First-principles data

intermetallic Ti4IrCu, (110)-oriented film, about 8 Å thick, with Li for the outermost Cu
functional: DFT-HSE06
mean density of states in a window of roughly ±0.2 eV centred on E_F: 0.556 states/eV per atom
spin polarization ratio near the Fermi energy: 3.12 %
largest local spin magnetic moment μ_spin: 1.189 μB

double perovskite Sr2CoNbO6 (Fm-3m, no. 225), Cl-on-O substitution (Cl_O), 1 in 24
functional: DD-RSH-CAM
remark: doubtful
calculated widest DOS gap near the Fermi level E_F: 2.570 eV